Formula	System	Theory	Remark	Result
gas-phase dissociation BCpCl2 → BCpCl + Cl	-	B2GP-PLYP-D3(BJ)//ωB97X-D3(BJ)	not checked against measurements	BDE at 0 K 5.03 eV
gas-phase reaction ZnHEt → ZnH + Et	-	a collision-limit estimate on r²SCAN-D4//PBE0-D3(BJ)	not checked against measurements	log10 k$_{∞}$ (s⁻¹), upper bound, 200 °C -10.1; log10 k$_{∞}$ (s⁻¹), upper bound, 300 °C -5.2; log10 k$_{∞}$ (s⁻¹), upper bound, 400 °C -1.7
a free-standing (110) film of 8 cation layers cut from polar orthorhombic (Pca21) ZrO2	polar axis c, with 1 HCl taken up on each face per 37 Å² cell	r²SCAN+rVV10	not checked against measurements	(d_1,2 − d$_{bulk}$)/d$_{bulk}$ for cation planes numbered from the surface (mean over both sides of the slab) -7.8 %; (d_2,3 − d$_{bulk}$)/d$_{bulk}$ for cation planes numbered from the surface (mean over both sides of the slab) 3.3 %; (d_3,4 − d$_{bulk}$)/d$_{bulk}$ for cation planes numbered from the surface (mean over both sides of the slab) -1.9 %; (d_4,5 − d$_{bulk}$)/d$_{bulk}$ for cation planes numbered from the surface (mean over both sides of the slab) 1.2 %
beta-Si$_{3}$N$_{4}$	interstitial Fe ($\mathrm{Fe_{i}}$), charge -2, spin 1, about Cs symmetry, nucleus: Si with 4 N at 1.80 to 1.82 Å and 1 Fe at 2.42 Å, 2.42 Å from the atom with the most spin	HSE06	the isotropic part lacks core polarization	²⁹Si principal hyperfine coupling constant (smallest in magnitude) 49.1 MHz; ²⁹Si hyperfine parameter A$_{2}$ (principal values ordered by magnitude) 49.5 MHz; largest-magnitude principal component of A(²⁹Si) 57.7 MHz